DFT results

| crystal | system | method | result |
|---|---|---|---|
| β-Si3N4 | O-for-N substitution neighboring a C-for-Si substitution, Cs-symmetric defect, net charge 0 | PBEsol at r²SCAN's lattice | average distance between the defect C atom and 3 neighboring N atoms 1.442 Å; average distance between the defect O atom and 2 neighboring Si atoms 1.645 Å |
| 2H-AlN | C-for-Al substitution, Cs-symmetric defect, net charge -1 | r2SCAN meta-GGA | average distance between the defect C atom and 3 neighboring N atoms 1.594 Å; total spin magnetic moment 0 μ_B |